Calculated properties

| Crystal | System | Theory | Remark | Fermi level position above the In0.5Ga0.5As VBM where the stable charge state changes between 0 and -2 [eV] |
|---|---|---|---|---|
| As dangling bond (backed by one As, one Ga and one In) with added H near the interface of Al2O3 on As-terminated In0.5Ga0.5As(001) | in the In0.5Ga0.5As, 0.9 Å away from interface 1 with Al2O3, top (001) face, arsenic termination | TASK | one site in one model; a lower structure may be missing; includes a wider rearrangement of the stack; the defect moves or rebonds away from this site; the same calculation in HSE06 missed its lab check | 0.38 |